Simulation summary

According to r²SCAN+rVV10, the reaction O-H* + Ru(EtCp)2 → O-Ru(EtCp)* + EtCpH (Ru(EtCp)2 = bis(ethylcyclopentadienyl)ruthenium) at a full inhibitor layer of CF3COOH (bound by CF3COOH + OH* → C2O2F3* + H2O; 3.4 per nm²), less one molecule per cell, on amorphous SiO₂ surface with an OH density of 4.1 nm⁻² (in-plane cell area 1.45 nm²) (remark: an unconfirmed saddle; one patch of a glass that a learned potential made; the slab has a lower form) has a Bader charge of the reacting O atom at the transition state of -1.46 e, a Bader charge of the reacting H atom at the transition state of 0.42 e, a Bader charge of the reacting Ru atom at the transition state of 0.78 e and a Bader charge of the reacting C atom at the transition state of -0.18 e.